Computed values

crystal; space group; system; method; remark; result
1T-TaS2; P-3m1; sheet, 4-layer stack; r2SCAN+D3(BJ); -; DOS within ~0.2 eV of E_F 0.505 states/eV per atom
Zr2SiGe; P21/m; (010) surface, 3.9 Å film; PBE; -; DOS within ~0.2 eV of E_F 0.691 states/eV per atom
Cr; -; (001) film, ~10 Å thick, outermost Cr replaced by Mn; LDA; doubtful; "DOS within ~0.2 eV of E_F 0.790 states/eV per atom; spin polarisation near the Fermi level -2.40 %; maximum site-projected spin moment 3.054 μB"
C54-TiSi2; -; (001) surface, 8.5 Å slab; MS2; -; DOS within ~0.2 eV of E_F 0.717 states/eV per atom
TiH2; -; (101) film, about 8 Å thick; PBE; -; DOS within ~0.2 eV of E_F 0.564 states/eV per atom
TiCrP; P-62m; (10-10) surface, 11.1 Å film; LDA; doubtful; DOS within ~0.2 eV of E_F 0.820 states/eV per atom
AgCu; R-3m; (11-20) surface, 5.5 Å slab; WC; -; DOS within ~0.2 eV of E_F 0.388 states/eV per atom
V2N; I4_1/amd; (110) surface, 7.0 Å slab; PBEsol; -; DOS within ~0.2 eV of E_F 0.947 states/eV per atom
WMoC; P2_12_12; (001) surface, 18.1 Å slab; r2SCAN; -; DOS within ~0.2 eV of E_F 0.546 states/eV per atom
W2MoN3; P-6m2; (11-20) surface, 5.7 Å slab; PBE; -; DOS within ~0.2 eV of E_F 0.385 states/eV per atom
Ag3Sb; Pmmn; (100) surface, 7.2 Å film; PBEsol; -; DOS within ~0.2 eV of E_F 0.372 states/eV per atom
rock-salt NbC; -; -; PBEsol; -; "DOS within ~0.2 eV of E_F 0.360 states/eV per atom; avg. Fermi velocity v_F 8.210 10⁵ m/s"
HfTaNb2N4; P3m1; -; r2SCAN; -; DOS within ~0.2 eV of E_F 0.201 states/eV per atom
BeCo2Si; Fm-3m; -; PBEsol; -; "DOS within ~0.2 eV of E_F 0.388 states/eV per atom; avg. Fermi velocity v_F 3.328 10⁵ m/s"
RhCo; Pmmn; (100) surface, 6.5 Å slab; LDA; -; "DOS within ~0.2 eV of E_F 1.742 states/eV per atom; spin polarisation near the Fermi level -17.15 %; maximum site-projected spin moment 1.662 μB"
NiAg; R-3m; -; LDA; doubtful; DOS within ~0.2 eV of E_F 1.043 states/eV per atom
Zr2Ag; I4/mmm; -; PBE; -; "DOS within ~0.2 eV of E_F 0.635 states/eV per atom; avg. Fermi velocity v_F 4.226 10⁵ m/s"
MnBi; P63/mmc; (11-20) surface, 4.2 Å film; PBEsol; -; "DOS within ~0.2 eV of E_F 0.693 states/eV per atom; spin polarisation near the Fermi level 5.73 %; maximum site-projected spin moment 3.493 μB"
ThPd2Si2; I4/mmm; -; LDA; -; DOS within ~0.2 eV of E_F 0.450 states/eV per atom
FeNiSi2; Pmn2_1; (010) surface, 5.3 Å slab; LDA; doubtful; DOS within ~0.2 eV of E_F 1.397 states/eV per atom
MnAlGe; -; (100) film, ~10 Å thick; r2SCAN; -; "DOS within ~0.2 eV of E_F 0.392 states/eV per atom; spin polarisation near the Fermi level -29.96 %; maximum site-projected spin moment 3.348 μB"
ordered Ta0.5Nb0.5C; P-6m2; (11-20) surface, 9.1 Å slab; r2SCAN; -; DOS within ~0.2 eV of E_F 0.489 states/eV per atom
anti-NiAs-type NbN; -; -; PBEsol; -; "DOS within ~0.2 eV of E_F 0.202 states/eV per atom; avg. Fermi velocity v_F 4.731 10⁵ m/s"
CoCuAl2; Pmn2_1; (010) surface, 9.4 Å slab; PBE; -; DOS within ~0.2 eV of E_F 0.568 states/eV per atom